r2SCAN+rVV10 gives a surface Co atom (bonded to 9 Co, and to C of the adsorbate; level with the adsorbate-free surface's top heavy atom; one of 3 alike) beside the adsorbed product of the step AlMe3 → AlMe2* + Me* on clean Co(0001) surface (coverage = 1.19/nm2) (remark: the product may have lower forms) a shortest bond length Co-Co of 2.41 Å, a longest bond length Co-Co of 2.50 Å and a bond length Co-C (to the adsorbate) of 2.16 Å.